Simulation summary

r²SCAN and r²SCAN+U predicts that SrNiO3 (space group P63mc) has a maximum Pockels coefficient r_max of 3.58 pm/V, a largest product of the cubed refractive index and the Pockels coefficient of 81.0 pm/V and a highest n³r normalized by the relative permittivity in the field direction of 2.48 pm/V.
r2SCAN gives TiAuIn (space group F-43m) a maximum Pockels coefficient r_max of 0.79 pm/V, a largest product of the cubed refractive index and the Pockels coefficient of 97.0 pm/V, a highest n³r normalized by the relative permittivity in the field direction of 3.33 pm/V and a refractive index of 4.973.
r2SCAN predicts that Ba2MoO5 (space group Pna21) has a maximum Pockels coefficient r_max of 7.80 pm/V, a largest product of the cubed refractive index and the Pockels coefficient of 72.5 pm/V and a highest n³r normalized by the relative permittivity in the field direction of 2.45 pm/V.
r2SCAN gives Ag2HfF6 (space group P-62m) a maximum Pockels coefficient r_max of 1.68 pm/V, a largest product of the cubed refractive index and the Pockels coefficient of 8.66 pm/V and a highest n³r normalized by the relative permittivity in the field direction of 1.17 pm/V.